DFT results

Al₂Zr₂Se₃S₃ [Pm] was studied in rev-vdW-DF2 (remark: doubtful: it includes the strain energy of another functional's geometry), where its formation energy from the elements equals -1.17 eV/atom. NbMo₂Te₆ [P-6m2] was studied in rev-vdW-DF2, where its formation energy from the elements equals -0.30 eV/atom. Zr₄Ti₂NbBi [Amm2] was studied in r2SCAN, where its a equals 4.794 angstrom, its lattice constant b equals 6.913 angstrom, its c-axis lattice parameter equals 10.24 angstrom, its density equals 7.459 g/cm3 and its avg. NN distance r_NN equals 2.917 angstrom. Within HSE06, MgY₃Ga₂ [P4/mmm] (remark: without LO-TO splitting) is found to have a highest-frequency Γ mode without LO–TO splitting of 231 cm⁻¹. Within N12, ScNbCoSi₂ [C2/m] is found to have a formation energy from the elements of -0.99 eV/atom. Within HSE06, Ta₂V₃W [R-3m] (under biaxial strain of +2% in the (11-20) plane, other dimensions fixed) is found to have an electronic DOS in a window of about ±0.2 eV centered on the Fermi energy of 0.314 states/eV per atom, a strain energy of 20.17 meV atom⁻¹ and a half-trace of the in-plane stress tensor (compression negative) of 9.977 GPa. TeSe₃O₈ [Pm] (uniaxial strain ∥ [010]: +2%, transverse dimensions constant) was studied in HSE06+D3(BJ), where its calculated band gap equals 4.70 eV. Within AM05, Ni₃Ga [I4/mmm] ([110] axis strained uniaxially by +0.75%) is found to have an avg. Fermi velocity v_F of 1.843 10⁵ m/s. Within PBEsol, MgZnS₂ [P-4m2] (biaxially strained by +1.5% in the (001) plane) is found to have an a of 3.940 angstrom, a c-axis lattice parameter of 5.423 angstrom, a density of 3.034 g/cm3, an avg. NN distance r_NN of 2.371 angstrom, a d_min(Zn–first shell) of 2.349 angstrom and a longest Zn–neighbour distance in the first coordination sphere of 2.349 angstrom. Within HSE06, AgCd₂InS₄ [I-42m] is found to have a calculated lowest direct band-gap energy E_dir of 1.785 eV. FePd₅Sb [P4/mmm] was studied in PBEsol, where its average volume per atom equals 16.0 Å³ per atom. Within HSE06, NaAg₂AlF₆ [Fm-3m] (at a pressure of 3 GPa) is found to have a calculated band gap of 4.37 eV.